Simulation summary

vacuum-separated HfO2 (111) slab containing 4 cation planes and constructed from the non-centrosymmetric orthorhombic structure (space group Pca2_1), polar axis c, 1×2 cell, with 1 × (O²⁻ added on the positive face and O²⁻ taken off on the negative face) per 90 Å² cell; r2SCAN+rVV10 (remark: not checked against measurements; the k-mesh can miss a band edge); ionization potential (IP) on the positive-polarization side 7.22 eV; IP on the negative side of the polarization 6.86 eV; electron affinity (positive polarization face) 2.88 eV; electron affinity (EA) on the face with negative polarisation charge 2.52 eV; calculated band gap E_g (counting any surface states) 4.3 eV
TiO2:Zn,F (rutile, 1 Zn_Ti + 2 F_O in 8 f.u.), lowest arrangement found, stress-free, space group C2/m, the ideal rutile cell's axes a ≤ b; PBEsol on r2SCAN+rVV10 geometries (remark: this method missed its lab check); electronic dielectric constant along a 6.19; b-axis optical permittivity 6.19; high-frequency relative permittivity parallel to the c axis 7.37
alpha-Al2O3 in R-3c, C on O's site next to Ga on Al's site, charge -2, C1 symmetry, local vibrational mode: the highest of 2; RPBE at r2SCAN's lattice (remark: its lab check passed, but had no case like this; the structure may be metastable in r2SCAN); mode frequency (harmonic) 1001 cm-1
reaction CoCp(CO)2* + O* → CoCp(CO)* + CO2* on Co(0001); harmonic transition-state theory on rev-vdW-DF2 (remark: this method missed its lab check on barriers; only an estimate, as no saddle converged); log10 of the forward rate coefficient in s⁻¹ per surface site at 200 °C, for unit coverages of the reactants 3.2; log10 of the forward rate coefficient in s⁻¹ per surface site at 300 °C, for unit coverages of the reactants 5.0; log10 of the forward rate coefficient in s⁻¹ per surface site at 400 °C, for unit coverages of the reactants 6.2; log10 of the backward rate constant in site⁻¹ s⁻¹ at 300 °C and unit coverages 10.2
amorphous oxide with a metal composition of In:Ga:Zn = 1:3:6, Zn atom (bonded to 4 O; 3.56 Å from the defect) at an O vacancy holding two H (charge +2; as one H on metal and a hydroxyl; the missing O was bonded to 1 In, 1 Ga and 1 Zn; nearest metals Ga at 2.1 Å, Zn at 2.5 Å, In at 2.7 Å, Zn at 3.3 Å and Ga at 3.5 Å); DFT (r2SCAN) (remark: not checked against measurements; a learned potential made the glass; without the cell's charged background, about 0.2 eV higher per unit of positive charge; with the core hole its sign may differ); Zn 1s binding energy shift in the initial-state approximation, relative to the Zn mean in the pristine film 0.07 eV; initial-state Zn 1s core-level binding energy shift relative to the same atom in the defect-free structure 0.15 eV
a-Ga-Zn-O (cation ratio Ga:Zn = 5:1), Ga atom (neighbours O at 1.84, 1.86, 1.86 and 1.86 Å; nearest metal Ga at 2.75 Å; 4.21 Å from the defect) at an O vacancy holding one H (charge 0; as H on metal; the missing O was bonded to 3 Ga; nearest metals Ga at 1.6 Å, Ga at 1.7 Å, Ga at 1.9 Å, Zn at 3.2 Å and Ga at 3.3 Å); HSE06 on r2SCAN geometries (remark: a learned potential made the glass; this form is never the stable one in HSE06); spin-up minus spin-down s-electron count in the atomic PAW sphere 0.003 electrons; p component of the local spin magnetization in the PAW sphere 0.003 electrons; atomic d spin population ρ_d within the PAW radius 0.000 electrons
an isolated pair of neutral Cr and Cu atoms, lowest electronic state found, classical scattering by the repulsive part of the potential, by centre-of-mass energy; scalar-relativistic LDA (remark: not checked against measurements); diffusion cross section at 100 eV 3.20 Å²; diffusion cross section at 300 eV 1.96 Å²; diffusion cross section at 1000 eV 1.04 Å²; diffusion cross section at 3000 eV 0.551 Å²
reduced-density amorphous InGaZnO4 (ρ = 5.53 g cm⁻³), O atom (bonded to 1 In, 2 Ga and 1 Zn; 3.67 Å from the defect) at an O vacancy (charge +2; the missing O was bonded to 1 Ga and 3 Zn; nearest metals Ga at 2.3 Å, Zn at 2.6 Å, Zn at 3.1 Å, Zn at 3.5 Å and Ga at 3.6 Å); DFT (r2SCAN) (remark: not checked against measurements; a learned potential made the glass; without the cell's charged background, about 0.2 eV higher per unit of positive charge; with the core hole its sign may differ); O 1s binding energy shift in the initial-state approximation, relative to the O mean in the pristine film -0.06 eV; initial-state O 1s core-level binding energy shift relative to the same atom in the defect-free structure -0.21 eV
Ba-site-substituted BaZrO3 in the perovskite structure (1 Ca per 8 f.u.), stress-free, space group Pm, pseudocubic axes a ≤ b ≤ c; DFT (LDA) (remark: not checked against measurements; includes local shifts around the defects); average polar displacement of Zr along a 0.000 Å; mean polar off-centring of zirconium along the b axis 0.045 Å; mean Zr polar displacement along the c axis 0.023 Å
unsupported 8-cation-layer ZrO2 (100) slab cleaved from the tetragonal P42/nmc phase, indexed on a 3.6 × 3.6 × 5.2 Å cell, 2×1 cell, bare; r2SCAN+rVV10 (remark: not checked against measurements; the film left that phase as it relaxed, and what it became depends on the search; the k-mesh can miss a band edge); ionisation potential averaged over the two faces 6.00 eV; average electron affinity (EA) of the top and bottom surfaces 1.98 eV; calculated band gap E_g (counting any surface states) 4.0 eV
N2H4* + F* -> NH2NH* + HF* on Ru (0001); r2SCAN+rVV10//rev-vdW-DF2 (remark: not checked against measurements); Δ_rE for separately adsorbed species 0.14 eV
amorphous-SiO2/β-Ga2O3(-201) stack, Ga atom (bonded to 5 O at 1.82 to 2.16 Å; 0.4 Å into the β-Ga2O3 from the interface) in a stack; PBEsol ΔSCF on HSE06 geometries (remark: atoms' shifts narrowly missed their lab check; one small model of the interface); ΔE_B(Ga 2p) relative to the average inside β-Ga2O3 -0.44 eV; initial-state part of the Ga 2p shift (relative to the mean line inside the β-Ga2O3) -0.59 eV; final-state (screening) part of the Ga 2p shift (relative to the mean line inside the β-Ga2O3) 0.15 eV
gas-phase reaction Si(CH3)3(N(CH3)2) + SiH3NHSiH3 → Si(CH3)3(N(SiH3)2) + HN(CH3)2, second reactant: a molecular model of an imide bridge; surface modeled: silicon nitride; transition-state theory with Eckart tunneling on PW6B95-D3(BJ)//ωB97X-D3(BJ) (remark: not checked against measurements); log10 k at 100 °C (high-pressure limit, k in cm³ molecule⁻¹ s⁻¹) -31.3; log10 k at 200 °C (high-pressure limit, k in cm³ molecule⁻¹ s⁻¹) -28.3; log10 k at 300 °C (high-pressure limit, k in cm³ molecule⁻¹ s⁻¹) -26.3; log10 k at 400 °C (high-pressure limit, k in cm³ molecule⁻¹ s⁻¹) -24.8
O vacancy with added H near the interface of SiO2 on Si(001) (model 2), 0.8 Å into the Si from interface 1; hybrid DFT (HSE06) (remark: one site in one model; the passivant doesn't stay bonded at the defect; includes a wider rearrangement of the stack; not checked against measurements); binding energy relative to interstitial H at a depth of 7.0 Å in the Si (positive if bound) with the Fermi level at Si midgap 0.85 eV; binding energy E_b vs. H_i located 7.0 Å into the Si (E_F at the Si CBM, positive = bound) 0.94 eV
N on O's site in amorphous In-Zn oxide (In:Zn = 1:2), at an O site originally bonded to Zn at 1.92 Å, Zn at 1.99 Å, Zn at 2.06 Å, In at 2.28 Å, Fermi level at the conduction band minimum, against ½N2 and ½O2; DD-PBE0 (remark: a learned potential made the glass; not checked against measurements, and a related check on crystals missed; one site in one model); formation energy of the defect in the +1 charge state 4.65 eV; formation energy of the defect in the -1 charge state 3.67 eV
an adlayer of atomic F on Si-terminated ZrSi2(021) (axes c < a < b), 0.92 nm² cell; rev-vdW-DF2 (remark: not checked against measurements; the surface itself rearranges; lies above a mixture of thinner and denser layers in rev-vdW-DF2); E_form per adsorbate (mean, 8.7 nm⁻², F2(g) reference) -4.03 eV
single gas-phase pair of neutral Cs and Re atoms, lowest electronic state found, head-on collision, by centre-of-mass energy; scalar-relativistic ωB97M-V (remark: not checked against measurements; lacks spin-orbit coupling, which matters here); r_min(E = 1 eV) 2.435 Å; r_min(E = 3 eV) 2.144 Å; r_min(E = 10 eV) 1.836 Å; r_min(E = 30 eV) 1.577 Å; r_min(E = 100 eV) 1.282 Å
a-HfO2 between ruthenium (0001) contacts, Hf atom (bonded to 7 O at 2.03 to 2.45 Å; 5.4 Å into the amorphous HfO2 from the electrode's outer plane) in a stack; DFT (r2SCAN) (remark: one small model of the interface; the stack has a lower, rebuilt form); ground-state net Bader charge on the hafnium atom 2.71 e
amorphous In-Ga-Zn oxide (In:Ga:Zn = 2:1:2), H atom (neighbours Zn at 1.57 Å (which has 3 O), Zn at 1.74 Å (3 O); nearest O at 2.23 and 2.72 Å) at an O vacancy holding one H (charge -1; as H on metal; the missing O was bonded to 1 In, 1 Ga and 2 Zn; nearest metals Ga at 1.5 Å, In at 1.9 Å, Zn at 2.2 Å, In at 3.0 Å and In at 3.6 Å); LAK on r2SCAN geometries (remark: such values missed their lab check, which had only other elements; a learned potential made the glass; metals trap two of the electrons, and in HSE06 such forms are almost never as stable as charge +1); ²H quadrupole coupling constant C_Q 0.068 MHz; EFG asymmetry parameter η 0.58
one Mn atom on free-standing graphene with a four-atom hole (one C and its three neighbours) whose 6 rim atoms each carry one H, where it lands; r2SCAN+rVV10; Mn Bader charge 0.65 e; Hirshfeld spin moment of Mn 5.47 Bohr magnetons; total spin moment M_tot 5 Bohr magnetons; nearest-neighbor Mn–C distance 2.32 Å
HfO2 on (0001) GaN, O atom (bonded to 5 Hf at 2.14 to 2.74 Å; 3.2 Å into the amorphous HfO2 from the interface at the N face (000-1) of GaN) in a stack; r2SCAN ΔSCF on HSE06 geometries (remark: atoms' shifts narrowly missed their lab check; one small model of the interface); core-level shift (CLS) of O 1s from its mean binding energy at interior sites of the amorphous HfO2 -0.24 eV
silicon nitride wet-etch step in which water, aided by NH3, cleaves the Si-N bond of the model cluster SiF3-N(SiH3)2 in aqueous solution, 3 further explicit waters, etchant at 1 mol/L, associative path; LC-ωPBE-D3(BJ)/SMD//B3LYP-D4 (remark: this method missed its lab check; ωB97M-V's Si-N barriers are far below those from measured etch rates); Gibbs free energy barrier at 25 °C (largest rise from the reactants or any preceding minimum) 54.3 kJ/mol; log10(k_Eyring/s⁻¹) per bond at 25 °C with 1 mol/L etchant 3.3
thermal ALD of TiAl on Al-terminated γ-TiAl(110) from Ti(N(CH3)2)4, then AlI3, then H2, doses: 10 Pa for 2 s then 100 Pa for 10 s then 100 Pa for 10 s, with 5 s purges; a mean-field microkinetic model on r2SCAN+rVV10//rev-vdW-DF2 (worse than guessing on published processes) (remark: this model missed its lab check; the model has no sink for the precursor's carbon, so any that stays limits growth; saturation is unsure, as dense layers rebuild the surface; the slab's lower magnetic state isn't used; etching, with solid TiC favoured; that may be false, as this functional puts deposition too far uphill); net growth per cycle (GPC) of Al at 400 °C -0.47 atoms/nm²; net growth per cycle (GPC) of Ti at 400 °C -0.47 atoms/nm²
amorphous SiO2 with 4.1 OH groups/nm², N atom (in a molecule with no bond to the surface; bonded to 2 C; accepting an H bond from O) of intact adsorbed 1,2,4-triazole, coverage 0.69 per nm²; r2SCAN ΔSCF on r2SCAN+rVV10 geometries (remark: not checked against measurements; one small patch, and a learned potential made the glass; the surface is metastable, as it has a lower form); core-level N 1s binding-energy shift (relative to N bonded to 2 C in gaseous triazole) 0.32 eV; initial-state part of the N 1s shift (relative to N bonded to 2 C in gaseous triazole) 1.24 eV; final-state (screening) part of the N 1s shift (relative to N bonded to 2 C in gaseous triazole) -0.92 eV